Simulation summary

Compound; Space group; Case; Theory; Remark; Substitution energy [eV]
WMo3N4; P-6m2; O substituting for N (next to 3 Mo and 3 W), 1 in 16; DFT-PBEsol; -; -0.05
AlGa5As4Sb2; P1; Pb replacing Ga (Pb_Ga) (site 3 of 5), 1 in 10; DFT (LDA); doubtful: it includes the strain energy of another functional's geometry; 1.42
Ag5PS4Cl2; Amm2; As replacing S (As_S) (4-fold site), 1 in 12; DFT-PBE; doubtful: it includes the strain energy of another functional's geometry; 1.55
CeCu2Ge2; I4/mmm; Si substituting for Ge, 1 in 10; DFT-PBE; -; -0.18
PbSnPCl; R3m; Se substituting for P, 1 in 7; SevenNet-l3i5 (machine-learned potential); -; -0.80
Ga2InN3; P3m1; Mn replacing Ga (Mn_Ga) (site 3 of 4), 1 in 12; PET-OMat-S (machine-learned potential); -; 1.56
SnZnMgGeO6; R3; In replacing Mg (In_Mg), 1 in 4; r²SCAN+rVV10; doubtful: it includes the strain energy of another functional's geometry; 4.56
GeSi6; Cm; C replacing Ge (C_Ge) (site 2 of 2), 1 in 6; DFT-PBEsol; doubtful: it includes the strain energy of another functional's geometry; 1.04
SiO2; P21; Al substituting for Si (site 2 of 2), 1 in 12; DFT-PBEsol; -; 2.56
ThB2C; R-3m; O replacing B (O_B), 1 in 12; SevenNet-l3i5 (machine-learned potential); -; -0.07
AgRbCsSbCl6; F-43m; As replacing Sb (As_Sb), 1 in 4; PET-MAD-S 1.6+D3(BJ) (machine-learned potential); -; 0.81
Hf2SiAs3; P-4m2; Pb replacing As (Pb_As) (8-fold site), 1 in 12; rev-vdW-DF2; doubtful: it includes the strain energy of another functional's geometry; 2.57
ordered W0.25Mo0.75S2; Pmm2; N replacing S (N_S) (site 1 of 4), 1 in 16; DFT (LDA); doubtful: it includes the strain energy of another functional's geometry; 1.24
CaNaHSiO4; P21; Mg replacing Na (Mg_Na), 1 in 4; DFT-PBEsol; -; 1.85
Ti2Zr2HfN5; Cm; B replacing N (B_N) (next to 1 Hf, 1 Ti and 4 Zr), 1 in 15; MACE-MPA-0 (machine-learned potential); -; 1.78
FeLiP; P4/nmm; As replacing P (As_P), 1 in 8; PET-OMat-S (machine-learned potential); -; 0.77